Calculated properties

At the r2SCAN+rVV10 with independent particles and r2SCAN+rVV10's gap, at 2000 nm level, K1 Te3 Tl1 in Imm2 (gap: own, wavelength: 2000, thickness: 500) shows a refractive index n at 2000 nm (below the direct band gap) of 4.27 and a refractive-index anisotropy Δn at 2000 nm (when below the direct energy gap) of 2.163.